Computed values

r2SCAN+rVV10 gives a self-localized electron in Sn2CdBeAs4 (space group I-4) (remark: no self-trapped carrier was found) a polaron binding energy of 0.00 eV.
r2SCAN gives a hole trapped by its own lattice distortion in 2H delafossite copper indium oxide (remark: no self-trapped carrier was found) a polaron binding energy of 0.00 eV.
r2SCAN+rVV10 predicts that a hole trapped by its own lattice distortion in spinel MgEr2Se4 (remark: no self-trapped carrier was found) has a polaron binding energy of 0.00 eV.
r2SCAN predicts that a self-trapped electron in NH4ScAs2O7 (space group P21/c) (remark: The perfect crystal gains by a distortion that a defect or a carrier set off in another calculation, so it is probably unstable at 0 K, and these numbers are for the undistorted form) has a polaron binding energy of 1.48 eV, an E_c − E_t of 4.00 eV and an energy cost of the lattice distortion of 2.52 eV.
r2SCAN gives a hole trapped by its own lattice distortion in Ba3AlB3O9 (space group R-3) a polaron binding energy of 0.76 eV, an E_t − E_v of 1.95 eV and an energy cost of the lattice distortion of 1.19 eV.
r2SCAN gives a self-localized electron in RhSbSe (space group P213) (remark: no self-trapped carrier was found) a polaron binding energy of 0.00 eV.
r2SCAN gives a self-trapped hole in Ca4MgSi2N6 (space group Fddd) a polaron binding energy of 0.16 eV, an E_t − E_v of 0.90 eV and an energy cost of the lattice distortion of 0.74 eV.
r2SCAN gives a self-localized electron in hexagonal GaInO3 (space group P63/mmc) (remark: no self-trapped carrier was found) a polaron binding energy of 0.00 eV.
r2SCAN predicts that a self-localized electron in Rh2ZnSe4 (space group Fd-3m) (remark: no self-trapped carrier was found) has a polaron binding energy of 0.00 eV.
r2SCAN predicts that a hole trapped by its own lattice distortion in rhombohedral tetraaluminium tricarbide (remark: no self-trapped carrier was found) has a polaron binding energy of 0.00 eV.
r2SCAN+rVV10 gives a hole trapped by its own lattice distortion in NaCsTe (space group P4/nmm) a polaron binding energy of 0.08 eV, an E_t − E_v of 0.43 eV and an energy cost of the lattice distortion of 0.35 eV.
r2SCAN predicts that a hole trapped by its own lattice distortion in Nb3Bi7O18 (space group P1) has a polaron binding energy of 0.53 eV, an E_t − E_v of 1.28 eV and an energy cost of the lattice distortion of 0.75 eV.
r2SCAN+rVV10 predicts that a self-trapped electron in 4H-SnS2 (space group P63mc) (remark: no self-trapped carrier was found) has a polaron binding energy of 0.00 eV.
r2SCAN+rVV10 predicts that a hole trapped by its own lattice distortion in Sr3Ba2As4 (space group P21/c) has a polaron binding energy of 0.06 eV, an E_t − E_v of 0.34 eV and an energy cost of the lattice distortion of 0.28 eV.
r2SCAN gives a hole trapped by its own lattice distortion in defect chalcopyrite zinc selenogallate (space group I-4) (remark: no self-trapped carrier was found) a polaron binding energy of 0.00 eV.
r2SCAN gives a hole trapped by its own lattice distortion in InCuSiS4 (space group I-4) a polaron binding energy of 0.05 eV, an E_t − E_v of 0.25 eV and an energy cost of the lattice distortion of 0.20 eV.
r2SCAN gives a self-localized electron in t-zirconium(IV) oxide a polaron binding energy of 0.13 eV, an E_c − E_t of 0.91 eV and an energy cost of the lattice distortion of 0.78 eV.
r2SCAN+rVV10 predicts that a self-localized electron in TlLiS (space group P4/nmm) (remark: no self-trapped carrier was found) has a polaron binding energy of 0.00 eV.
r2SCAN+rVV10 gives a hole trapped by its own lattice distortion in SnAg2BaSeS3 (space group P1) (remark: no self-trapped carrier was found) a polaron binding energy of 0.00 eV.
r2SCAN+rVV10 gives a self-trapped hole in Ag2SnTeSe2 (space group Cmc21) (remark: no self-trapped carrier was found) a polaron binding energy of 0.00 eV.
r2SCAN predicts that a self-localized electron in wurtzite-stannite copper zinc tin sulphide (remark: no self-trapped carrier was found) has a polaron binding energy of 0.00 eV.
r2SCAN predicts that a self-localized electron in LHO pyrochlore (remark: the carrier may be free) has a polaron binding energy of 0.65 eV, an E_c − E_t of 2.10 eV, an energy cost of the lattice distortion of 1.45 eV and a migration barrier of 0.35 eV.
r2SCAN gives a hole trapped by its own lattice distortion in InSeO4H (space group P-1) a polaron binding energy of 0.75 eV, an E_t − E_v of 1.92 eV, an energy cost of the lattice distortion of 1.17 eV and a migration barrier of 0.36 eV.
r2SCAN gives a self-localized electron in barium metagermanate (space group P212121) a polaron binding energy of 0.24 eV, an E_c − E_t of 2.56 eV, an energy cost of the lattice distortion of 2.32 eV and a migration barrier of 0.24 eV.
r2SCAN gives a self-trapped hole in Ba2ZnSi2O7 (space group C2/c) a polaron binding energy of 0.57 eV, an E_t − E_v of 1.67 eV and an energy cost of the lattice distortion of 1.10 eV.
r2SCAN+rVV10 gives a self-trapped hole in pyrite-type MgTe2 (space group Pa-3) (remark: no self-trapped carrier was found) a polaron binding energy of 0.00 eV.
r2SCAN predicts that a self-localized electron in AlGaAg2O4 (space group P-3m1) (remark: no self-trapped carrier was found) has a polaron binding energy of 0.00 eV.
r2SCAN gives a hole trapped by its own lattice distortion in Y3ONS2 (space group C2/m) a polaron binding energy of 0.12 eV, an E_t − E_v of 0.68 eV, an energy cost of the lattice distortion of 0.56 eV and a migration barrier of 0.09 eV.
r2SCAN gives a self-trapped electron in BiCdS2Br (space group C2/m) (remark: no self-trapped carrier was found) a polaron binding energy of 0.00 eV.
r2SCAN predicts that a self-trapped electron in SrAgP (space group P63/mmc) (remark: no self-trapped carrier was found) has a polaron binding energy of 0.00 eV.
r2SCAN gives a self-localized electron in yttrium(III) fluoride (space group P-3c1) a polaron binding energy of 1.18 eV, an E_c − E_t of 2.73 eV, an energy cost of the lattice distortion of 1.55 eV and a migration barrier of 0.43 eV.
r2SCAN predicts that a self-localized electron in L-Mg2NF (remark: no self-trapped carrier was found) has a polaron binding energy of 0.00 eV.